r2SCAN+rVV10 run on amorphous Al2O3 with a surface OH density of 7.2 nm⁻², surface O atom (bonded to H and Al, and to Zr of the adsorbate; 0.2 Å above the adsorbate-free surface's top heavy atom) beside reacted Zr(NMe2)4 (turned into C8H25N4Zr (with H from the slab, on O)), coverage 0.45 per nm² (remark: one small patch, and a learned potential made the glass; the surface is metastable, as it has a lower form; other products may be lower) finished: interatomic distance between bonded O and H atoms = 0.96 Å, interatomic distance between bonded O and Al atoms = 1.77 Å, O(surface)-Zr(adsorbate) bond distance = 2.38 Å